First-principles data

We ran r²SCAN on Y₄Pt₂In₅ (P2/m, #10) and found that its interband ε2 (0.5 eV) is 86, its interband ε2 (0.75 eV) is 49, its interband ε2 (1 eV) is 35, its interband ε2 (1.25 eV) is 29, its interband ε2 (1.5 eV) is 21 and its interband ε2 (2 eV) is 15.

When Au₄GaAl (P4/mmm, #123) is calculated with r²SCAN, the interband ε2 (3 eV) is 12 and the interband ε2 (5 eV) is 4.6.

When Sr₂PtAgSn₂ (Pmc2₁, #26) is calculated with r²SCAN, the interband ε2 (0.5 eV) is 55, the interband ε2 (0.75 eV) is 34, the interband ε2 (1 eV) is 26, the interband ε2 (1.25 eV) is 17, the interband ε2 (1.5 eV) is 12 and the interband ε2 (2 eV) is 10.

When Ra₂YbB₆O₁₂ (R3̄, #148) is calculated with r²SCAN, the interband ε2 (0.5 eV) is 0.13, the interband ε2 (0.75 eV) is 0.11, the interband ε2 (1 eV) is 0.20, the interband ε2 (1.25 eV) is 0.55, the interband ε2 (1.5 eV) is 1.0 and the interband ε2 (2 eV) is 0.48.

When Y2Au4ZnIn (P4/mmm) is calculated with r²SCAN, the interband ε2 (3 eV) is 5.7 and the interband ε2 (5 eV) is 6.9.

We ran r²SCAN on Mg₃PdPt₂Ga₃ (P6̄2m, #189) and found that its interband ε2 (3 eV) is 4.7 and its interband ε2 (5 eV) is 6.4.

We ran r²SCAN on LaAu3Al2 (Cmcm) and found that its interband ε2 (0.5 eV) is 55, its interband ε2 (0.75 eV) is 36, its interband ε2 (1 eV) is 35, its interband ε2 (1.25 eV) is 30, its interband ε2 (1.5 eV) is 23 and its interband ε2 (2 eV) is 19.

We ran r²SCAN on Zr₃Cu (P4/mmm, #123) and found that its interband ε2 (3 eV) is 13 and its interband ε2 (5 eV) is 10.

We ran r²SCAN on Y₃Ni₂In₄ (P6̄, #174) and found that its interband ε2 (0.5 eV) is 24, its interband ε2 (0.75 eV) is 24, its interband ε2 (1 eV) is 32, its interband ε2 (1.25 eV) is 32, its interband ε2 (1.5 eV) is 27 and its interband ε2 (2 eV) is 24.

We ran r²SCAN on La₂CuSi (Amm2, #38) and found that its interband ε2 (0.5 eV) is 47, its interband ε2 (0.75 eV) is 45, its interband ε2 (1 eV) is 33, its interband ε2 (1.25 eV) is 25, its interband ε2 (1.5 eV) is 21 and its interband ε2 (2 eV) is 20.

We ran r²SCAN on CaPt₂Zn₅ (Immm, #71) and found that its interband ε2 (0.5 eV) is 78, its interband ε2 (0.75 eV) is 66, its interband ε2 (1 eV) is 39, its interband ε2 (1.25 eV) is 27, its interband ε2 (1.5 eV) is 22 and its interband ε2 (2 eV) is 16.

We ran r2SCAN+rVV10 on Ta2NbSe6 (C2/m) and found that its interband ε2 (3 eV) is 3.5 and its interband ε2 (5 eV) is 10.

When MnCo3C (Pm-3m) is calculated with r²SCAN, the interband ε2 (0.5 eV) is 19, the interband ε2 (0.75 eV) is 21, the interband ε2 (1 eV) is 22, the interband ε2 (1.25 eV) is 27, the interband ε2 (1.5 eV) is 27 and the interband ε2 (2 eV) is 24.

We ran r²SCAN on Hf₂MoIr (P4/mmm, #123) and found that its interband ε2 (0.5 eV) is 87, its interband ε2 (0.75 eV) is 46, its interband ε2 (1 eV) is 42, its interband ε2 (1.25 eV) is 39, its interband ε2 (1.5 eV) is 28 and its interband ε2 (2 eV) is 17.

When Sr2PdPtN2 (Pmmm) is calculated with r²SCAN, the interband ε2 (3 eV) is 4.9 and the interband ε2 (5 eV) is 4.1.

We ran r²SCAN on ZrMnNi₆ (P4/mmm, #123) and found that its interband ε2 (3 eV) is 22 and its interband ε2 (5 eV) is 7.3.